Compound  Space group  Functional  Remark  E_f [eV atom⁻¹]
PbMgSSe  No. 10  OFR2  doubtful: it includes the strain energy of another functional's geometry  -0.88